Computed values

With r2SCAN, we obtain for intermetallic NiAg8In5 (No. 38) (at a pressure of 5 GPa) a DOS near E_F (about ±0.4 eV) of 0.314 states/eV per atom. Calculations on the hafnium tin selenide Hf2Sn3Se10 (No. 12) (under biaxial strain of +0.75% in the (001) plane) with rev-vdW-DF2 yield a DOS near E_F (about ±0.4 eV) of 0.333 states/eV per atom, a ΔE vs. the undeformed cell of 0.591 meV/atom and an average in-plane stress (tensile positive) of 0.515 GPa. With BLYP, we obtain for W2O5 (C2/c) a DOS near E_F (about ±0.4 eV) of 0.370 states/eV per atom. With BEEF-vdW, we obtain for the iridium bismuth oxide IrBiO4 (No. 15) a DOS near E_F (about ±0.4 eV) of 0.625 states/eV per atom. Calculations on ZrCoSi (Pnma) (+1.5% biaxial strain in the (100) plane) with PBEsol yield a DOS near E_F (about ±0.4 eV) of 0.731 states/eV per atom, a ΔE vs. the undeformed cell of 7.184 meV/atom and an average in-plane stress (tensile positive) of 5.145 GPa. With PBEsol, we obtain for BaCoBi2 (Cmcm) (no spin) a DOS near E_F (about ±0.4 eV) of 0.773 states/eV per atom and a relative energy (reference: run with ferromagnetic initial moments) of 4.05 meV per Co atom. Calculations on AgZr3C2 (P63/mmc) (on the lattice of CdZr3C2) with r2SCAN yield a DOS near E_F (about ±0.4 eV) of 0.509 states/eV per atom. With PBEsol, we obtain for CuWSe4 (P2/c) a DOS near E_F (about ±0.4 eV) of 0.565 states/eV per atom. With r2SCAN, we obtain for C6Si3SnTa2 (No. 1) (fixed Ge2SnSi3C6 cell) a DOS near E_F (about ±0.4 eV) of 0.248 states/eV per atom. Calculations on intermetallic Nb4Mo8IrRh3 (No. 8) (under biaxial strain of -1.5% in the (001) plane) with PBEsol yield a DOS near E_F (about ±0.4 eV) of 1.066 states/eV per atom, a ΔE vs. the undeformed cell of 12.10 meV/atom and an average in-plane stress (tensile positive) of -8.551 GPa. With HSE06, we obtain for AsSb2SeY4 (No. 10) a DOS near E_F (about ±0.4 eV) of 0.227 states/eV per atom. Calculations on CoGe2Ni7Si2 (No. 6) with TM yield a DOS near E_F (about ±0.4 eV) of 0.462 states/eV per atom. With mBEEF, we obtain for Y4RuNi3 (I4/mmm) a DOS near E_F (about ±0.4 eV) of 0.601 states/eV per atom. With LDA, we obtain for SSe7TaW3 (No. 156) (-1.5% uniaxial deformation along [11-20]) a DOS near E_F (about ±0.4 eV) of 0.219 states/eV per atom. With r2SCAN, we obtain for ordered Hf0.25Ti0.75Se2 (No. 12) a DOS near E_F (about ±0.4 eV) of 0.197 states/eV per atom. With optB88-vdW, we obtain for Au2InSb (P-1) a DOS near E_F (about ±0.4 eV) of 0.408 states/eV per atom.